First-principles data

* CH3NC(CH3)NC* dissociation to CH2NC(CH3)NC* + H* at the (0001) surface of ruthenium: r²SCAN+rVV10//rev-vdW-DF2 (remark: not checked against measurements) reaction energy (each species adsorbed separately) -0.37 eV
* a-SiO2 slab with 4.1 surface OH per nm², reaction [CHO2]* + MoO2Cl2 → Cl* + [CHO2]MoO2Cl at a full inhibitor layer of HCOOH (bound by HCOOH + OH* → CHO2* + H2O; 4.1 per nm²), 1.45 nm² cell: ωB97M-V//r²SCAN+rVV10 (remark: not checked against measurements; one patch of a glass that a learned potential made; the slab has a lower form) reaction energy (from the separated reactants to the adsorbed products) -0.27 eV, reaction energy (from the separated reactants to the separated products) 0.38 eV
* pristine Mo(110), reaction Mo(C6H6)2 → C12H11Mo* + H* (by C-H scission) at a full inhibitor layer of bis(dimethylamino)dimethylsilane (bound by SiMe2(NMe2)2 → SiC6H17N2* + ½ H2; 2.0 per nm²), less one molecule per cell,, 1.54 nm² cell: optB88-vdW//r²SCAN+rVV10 (remark: not checked against measurements; a structure isn't fully relaxed; the inhibitors move aside, over an unknown barrier) reaction energy (from the separated reactants to the adsorbed products) -2.86 eV